InGaZnO$_4$ in the amorphous state, O atom (bonded to 2 In, 1 Ga and 1 Zn; 3.45 Å from the defect) at an O vacancy (charge +2; the missing O was bonded to 2 In and 1 Zn; nearest metals In at 2.0 Å, In at 2.1 Å, Zn at 2.8 Å, Zn at 3.5 Å and Ga at 3.6 Å); r2SCAN (remark: not checked against measurements; a learned potential made the glass; includes a lasting rearrangement of the glass; without the cell's charged background, about 0.2 eV higher per unit of positive charge; with the core hole its sign may differ); initial-state O 1s binding-energy shift (relative to its element's mean in the defect-free film): 0.65 eV; initial-state O 1s binding-energy shift (relative to the same atom without the defect): 0.07 eV